First-principles data

tetragonal ZrVC2 (space group P4/mmm) | DFT-r2SCAN | elastic Debye temperature: 799.5 K
CoGa2 (space group P4/mmm) | DFT-PBE | elastic Debye temperature: 370.2 K
MnFeNi2 (space group Pmmm) | MACE-MPA-0 (machine-learned potential) | elastic Debye temperature: 482.1 K
B1 CdS | MACE-MPA-0 (machine-learned potential) | elastic Debye temperature: 279.3 K [expt.: CdS (wurtzite, P63mc): Debye temperature 215 K (calorimetric, low-temperature limit)]
GeSn5N8 (space group Pm) | DFT-PBE | elastic Debye temperature: 327.9 K
monoclinic MgNb2O6 (space group P2/c) | SevenNet-0+D3(BJ) (machine-learned potential) | elastic Debye temperature: 452.2 K
rhombohedral ordered Sr0.5Ca0.5S (space group R-3m) | DFT-PBE | elastic Debye temperature: 376.5 K
Sr2HfTiO6 (space group Amm2), started as Amm2 | DFT-PBEsol | elastic Debye temperature: 481.9 K